Calculated properties

When Co2IrGa3 (space group P4/mmm) is calculated with r²SCAN, the unsigned on-site spin magnetic moment (Co, w/ SOC) is 0.79 μ_B.
We ran HSE on Pm1 Rb3 Se6 Tb2 (space group C2/m, #12) (remark: 4f levels left out) and found that its calculated VBM–CBM gap is 2.67 eV.